Simulation summary

- a-In-Zn-O (cation ratio In:Zn = 5:1), In atom (neighbours O at 2.01, 2.04, 2.18, 2.28 and 2.31 Å; nearest metal Zn at 3.06 Å; 2.42 Å from the defect) at an O vacancy (charge +2; the missing O was bonded to 3 In and 1 Zn; nearest metals Zn at 2.1 Å, In at 2.4 Å, In at 2.5 Å, In at 2.6 Å and In at 3.1 Å): r2SCAN meta-GGA (remark: such values missed their lab check, which had only other elements; a learned potential made the glass) ¹¹⁵In quadrupole coupling C_Q (eQV_zz/h) -442 MHz, asymmetry parameter η of the electric field gradient tensor 0.51
- a-In-Zn-O (cation ratio In:Zn = 1:1), In atom (bonded to 6 O at 2.04 to 2.48 Å), defect-free, quenched sample 7: r2SCAN with semicore states (remark: such values missed their lab check, which had only other elements; a learned potential made the glass) ¹¹⁵In quadrupole coupling C_Q (eQV_zz/h) -422 MHz
- amorphous In-Ga-Zn oxide (In:Ga:Zn = 4:1:1), In atom (bonded to 5 O and 1 H; to 6 O without the defect; 2.03 Å from the defect) at an O vacancy holding two H (charge +2; as one H on metal and a hydroxyl; the missing O was bonded to 4 In; nearest metals In at 2.1 Å, In at 2.3 Å, In at 2.5 Å, In at 2.6 Å and Ga at 3.3 Å): r2SCAN meta-GGA (remark: such values missed their lab check, which had only other elements; a learned potential made the glass) ¹¹⁵In quadrupole coupling C_Q (eQV_zz/h) -180 MHz, asymmetry parameter η of the electric field gradient tensor 0.88
- a-In-Ga-O (cation ratio In:Ga = 2:1), In atom (bonded to 6 O at 2.06 to 2.23 Å), defect-free, quenched sample 3: r2SCAN with semicore states (remark: such values missed their lab check, which had only other elements; a learned potential made the glass) ¹¹⁵In quadrupole coupling C_Q (eQV_zz/h) -182 MHz
- a-In-Ga-O (cation ratio In:Ga = 1:5), In atom (bonded to 5 O and 1 H; to 5 O without the defect; 2.33 Å from the defect) at an O vacancy holding two H (charge 0; as two H on metals; the missing O was bonded to 1 In and 2 Ga; nearest metals Ga at 2.0 Å, In at 2.0 Å, Ga at 2.4 Å, Ga at 3.0 Å and Ga at 3.2 Å): HSE06 on r2SCAN geometries (remark: such values missed their lab check, which had only other elements; a learned potential made the glass) ¹¹⁵In quadrupole coupling C_Q (eQV_zz/h) -280 MHz
- amorphous 3:2:1 indium-gallium-zinc oxide, In atom (bonded to 5 O and 1 H; to 6 O without the defect; 1.92 Å from the defect) at an O vacancy holding two H (charge 0; as two H on metals; the missing O was bonded to 2 In and 2 Ga; nearest metals Ga at 1.6 Å, Ga at 1.9 Å, In at 2.9 Å, In at 3.4 Å and In at 3.5 Å): r2SCAN meta-GGA (remark: such values missed their lab check, which had only other elements; a learned potential made the glass; includes a lasting rearrangement of the glass) ¹¹⁵In quadrupole coupling C_Q (eQV_zz/h) -282 MHz, asymmetry parameter η of the electric field gradient tensor 0.74
- amorphous In-Ga-Zn oxide (In:Ga:Zn = 2:1:3), In atom (bonded to 6 O at 2.06 to 2.54 Å), defect-free, quenched sample 3: r2SCAN with semicore states (remark: such values missed their lab check, which had only other elements; a learned potential made the glass) ¹¹⁵In quadrupole coupling C_Q (eQV_zz/h) 374 MHz
- amorphous In-Ga-Zn oxide (In:Ga:Zn = 2:3:1), In atom (neighbours O at 2.12, 2.14, 2.15, 2.19, 2.29 and 2.45 Å; nearest metal Ga at 3.16 Å; 2.88 Å from the defect) at interstitial H (charge +1; as a hydroxyl; nearest metals Ga at 2.5 Å, Zn at 2.6 Å, Zn at 2.8 Å, In at 2.9 Å and In at 2.9 Å): LAK on r2SCAN geometries (remark: such values missed their lab check, which had only other elements; a learned potential made the glass) ¹¹⁵In quadrupole coupling C_Q (eQV_zz/h) -176 MHz, asymmetry parameter η of the electric field gradient tensor 0.78
- a-In-Zn-O (cation ratio In:Zn = 2:1), In atom (with a share of the trapped electrons; neighbours O at 2.10, 2.12 and 2.21 Å; nearest metal In at 2.85 Å; 2.49 Å from the defect) at interstitial H (charge -1; as a hydroxyl; nearest metals Zn at 2.4 Å, In at 2.5 Å, Zn at 2.6 Å, In at 2.8 Å and In at 3.1 Å): LAK on r2SCAN geometries (remark: such values missed their lab check, which had only other elements; a learned potential made the glass; metals trap two of the electrons, and in HSE06 such forms are almost never as stable as charge +1; includes a lasting rearrangement of the glass) ¹¹⁵In quadrupole coupling C_Q (eQV_zz/h) -314 MHz, asymmetry parameter η of the electric field gradient tensor 0.15
- amorphous In-Ga-Zn oxide (In:Ga:Zn = 5:1:3), In atom (bonded to 6 O at 2.15 to 2.20 Å), defect-free, quenched sample 5: LAK on r2SCAN geometries (remark: such values missed their lab check, which had only other elements; a learned potential made the glass) ¹¹⁵In quadrupole coupling C_Q (eQV_zz/h) 96 MHz
- a-In-Zn-O (cation ratio In:Zn = 1:3), In atom (bonded to 6 O; 2.58 Å from the defect) at interstitial H (charge +1; as a hydroxyl; nearest metals Zn at 2.3 Å, Zn at 2.5 Å, Zn at 2.5 Å, Zn at 2.5 Å and In at 2.6 Å): LAK on r2SCAN geometries (remark: such values missed their lab check, which had only other elements; a learned potential made the glass) ¹¹⁵In quadrupole coupling C_Q (eQV_zz/h) 157 MHz
- amorphous 5:1:6 indium-gallium-zinc oxide, In atom (bonded to 4 O; to 5 O without the defect; 2.74 Å from the defect) at interstitial H (charge -1; as a hydroxyl; nearest metals Zn at 2.2 Å, Zn at 2.4 Å, In at 2.5 Å, Zn at 2.7 Å and In at 2.7 Å): LAK on r2SCAN geometries (remark: such values missed their lab check, which had only other elements; a learned potential made the glass; it may ionize in a larger cell; metals trap two of the electrons, and in HSE06 such forms are almost never as stable as charge +1) ¹¹⁵In quadrupole coupling C_Q (eQV_zz/h) 182 MHz
- a-In-Ga-O (cation ratio In:Ga = 3:1), In atom (bonded to 5 O; to 6 O without the defect; 2.36 Å from the defect) at an O vacancy (charge +2; the missing O was bonded to 4 In; nearest metals In at 2.2 Å, In at 2.4 Å, In at 2.7 Å, In at 2.7 Å and In at 3.3 Å): r2SCAN meta-GGA (remark: such values missed their lab check, which had only other elements; a learned potential made the glass; includes a lasting rearrangement of the glass) ¹¹⁵In quadrupole coupling C_Q (eQV_zz/h) 286 MHz, asymmetry parameter η of the electric field gradient tensor 0.35
- a-In-Ga-O (cation ratio In:Ga = 1:1), In atom (bonded to 4 O; to 5 O without the defect; 2.55 Å from the defect) at an O vacancy holding one H (charge +1; as H on metal; the missing O was bonded to 3 In and 1 Ga; nearest metals In at 2.0 Å, In at 2.1 Å, Ga at 2.4 Å, In at 2.6 Å and In at 3.8 Å): LAK on r2SCAN geometries (remark: such values missed their lab check, which had only other elements; a learned potential made the glass) ¹¹⁵In quadrupole coupling C_Q (eQV_zz/h) 237 MHz
- amorphous 3:1:2 indium-gallium-zinc oxide, In atom (bonded to 6 O; 3.88 Å from the defect) at an O vacancy holding two H (charge +2; as one H on metal and a hydroxyl; the missing O was bonded to 1 In and 2 Zn; nearest metals Zn at 1.9 Å, Zn at 2.0 Å, In at 2.1 Å, In at 3.3 Å and Ga at 3.4 Å): HSE06 on r2SCAN geometries (remark: such values missed their lab check, which had only other elements; a learned potential made the glass) ¹¹⁵In quadrupole coupling C_Q (eQV_zz/h) -119 MHz
- a-In-Ga-O (cation ratio In:Ga = 1:2), In atom (bonded to 5 O; to 6 O without the defect; 3.50 Å from the defect) at an O vacancy (charge +2; the missing O was bonded to 1 In and 2 Ga; nearest metals Ga at 2.1 Å, Ga at 2.4 Å, Ga at 2.8 Å, In at 3.2 Å and Ga at 3.4 Å): HSE06 on r2SCAN geometries (remark: such values missed their lab check, which had only other elements; a learned potential made the glass; includes a lasting rearrangement of the glass) ¹¹⁵In quadrupole coupling C_Q (eQV_zz/h) 143 MHz
- amorphous In2O3, In atom (bonded to 6 O; to 5 O without the defect; 2.93 Å from the defect) at interstitial H (charge -1; as a hydroxyl; nearest metals In at 2.4 Å, In at 2.5 Å, In at 2.7 Å, In at 2.9 Å and In at 2.9 Å): r2SCAN meta-GGA (remark: such values missed their lab check, which had only other elements; a learned potential made the glass; it may ionize in a larger cell; metals trap two of the electrons, and in HSE06 such forms are almost never as stable as charge +1; includes a lasting rearrangement of the glass) ¹¹⁵In quadrupole coupling C_Q (eQV_zz/h) 155 MHz, asymmetry parameter η of the electric field gradient tensor 0.18
- amorphous In-Ga-Zn oxide (In:Ga:Zn = 10:1:1), In atom (bonded to 5 O at 2.01 to 2.33 Å), defect-free, quenched sample 6: LAK on r2SCAN geometries (remark: such values missed their lab check, which had only other elements; a learned potential made the glass) ¹¹⁵In quadrupole coupling C_Q (eQV_zz/h) -436 MHz
- a-InGaZnO₄ at a low density of 4.75 g/cm³, In atom (bonded to 5 O; 2.80 Å from the defect) at an O vacancy (charge +2; the missing O was bonded to 3 In and 1 Ga; nearest metals In at 2.0 Å, In at 2.2 Å, Ga at 2.4 Å, In at 2.8 Å and Zn at 3.6 Å): r2SCAN meta-GGA (remark: such values missed their lab check, which had only other elements; a learned potential made the glass; includes a lasting rearrangement of the glass) ¹¹⁵In quadrupole coupling C_Q (eQV_zz/h) 156 MHz, asymmetry parameter η of the electric field gradient tensor 0.41
- amorphous 2:1:1 indium-gallium-zinc oxide, In atom (bonded to 5 O; to 6 O without the defect; 3.56 Å from the defect) at an O vacancy holding two H (charge 0; as two H on metals; the missing O was bonded to 1 In, 2 Ga and 1 Zn; nearest metals Ga at 1.7 Å, Zn at 1.8 Å, In at 2.2 Å, Ga at 3.1 Å and In at 3.7 Å): LAK on r2SCAN geometries (remark: such values missed their lab check, which had only other elements; a learned potential made the glass; the sign means little, as η is near 1) ¹¹⁵In quadrupole coupling C_Q (eQV_zz/h) 170 MHz
- amorphous In-Ga-Zn oxide (In:Ga:Zn = 1:2:1), In atom (bonded to 6 O; 3.98 Å from the defect) at an O vacancy with one H 2.3 Å away (charge -1; as H on metal; the missing O was bonded to 1 In, 2 Ga and 1 Zn; the metals nearest to the vacant site are Ga at 1.6 Å, In at 1.7 Å, Ga at 2.5 Å, Zn at 2.6 Å and In at 3.7 Å): LAK on r2SCAN geometries (remark: such values missed their lab check, which had only other elements; a learned potential made the glass; metals trap two of the electrons, and in HSE06 such forms are almost never as stable as charge +1; the sign means little, as η is near 1) ¹¹⁵In quadrupole coupling C_Q (eQV_zz/h) 283 MHz
- amorphous 1:4:1 indium-gallium-zinc oxide, In atom (with a share of the trapped electrons; neighbours O at 2.11, 2.30, 2.44 and 2.55 Å; nearest metal Ga at 2.75 Å; 3.47 Å from the defect) at interstitial H (charge -1; as a hydroxyl; nearest metals Ga at 2.5 Å, Zn at 2.7 Å, In at 2.7 Å, Ga at 3.0 Å and In at 3.0 Å): LAK on r2SCAN geometries (remark: such values missed their lab check, which had only other elements; a learned potential made the glass; it may ionize in a larger cell; metals trap two of the electrons, and in HSE06 such forms are almost never as stable as charge +1; includes a lasting rearrangement of the glass) ¹¹⁵In quadrupole coupling C_Q (eQV_zz/h) -412 MHz, asymmetry parameter η of the electric field gradient tensor 0.68
- amorphous In-Ga-Zn oxide (In:Ga:Zn = 3:1:1), In atom (bonded to 5 O; to 6 O without the defect; 2.79 Å from the defect) at an O vacancy (charge 0; the missing O was bonded to 4 In; nearest metals In at 1.8 Å, In at 1.9 Å, In at 2.3 Å, In at 2.8 Å and Zn at 3.8 Å): HSE06 on r2SCAN geometries (remark: such values missed their lab check, which had only other elements; a learned potential made the glass; the structure isn't a minimum in HSE06; includes a lasting rearrangement of the glass) ¹¹⁵In quadrupole coupling C_Q (eQV_zz/h) 377 MHz